{"formula": "Bi2Cl8Hg3S2", "sg": "C2/m, monoclinic", "xc": "r2SCAN+D3(BJ)", "average distance from Bi to its 7 nearest neighbors [angstrom]": 2.815}